crystal; functional; remark; standard deviation over sites of the occupied Kohn-Sham defect level, charge 0 [eV]
oxygen vacancy in low-density amorphous InGaZnO4 (4.75 g/cm³); HSE; "a learned potential made the glass; probably too shallow; leaves out levels buried in the valence band"; 0.42